monoclinic HfO2, substitutional Ba impurity at the Hf site complexed with a substitutional Sr impurity at the Hf site (Ba_Hf–Sr_Hf) by PBE0 (remark: the host may rearrange around Ba_Hf(0)) => binding energy (positive if they attract) (Ba_Hf(0) + Sr_Hf(-2) → Ba_Hf–Sr_Hf(-2)) 0.85 eV